Simulation summary

Q: What does LDA give for diamond (carbon)?
A: The bulk modulus B0 is 463 GPa.
When C (Fd-3m) is measured, the bulk modulus is 443 GPa (diamond).

Task: estimate the PET-OMAD-S (machine-learned potential) result for C5Hf4V [R-3m].
Answer: V/N 11.5 Å3/atom

Task: estimate the PET-OMat-S (machine-learned potential) result for BGa2Pt3Ti3 [Amm2].
Answer: lowest optical-branch frequency at the BZ center (negative for an imaginary mode) 19.41 cm^-1

Q: What does PBE give for wurtzite beryllium sulphide [P6_3mc] (at a pressure of 5 GPa)?
A: The dilatation ΔV/V is -4.767 %.